DFT results

HfTe in P-6m2 | PET-OMat-S (machine-learned potential) | average volume per atom: 23.6 Å^3/atom